First-principles data

| crystal | space group | system | functional | σ(E_ads) of COOH from the BEEF-vdW ensemble [eV] |
|---|---|---|---|---|
| Ag₂InTe₃(101) surface | Imm2 | slab: large | the study of adsorption in BEEF-vdW (on RPBE's structures) | 0.24 |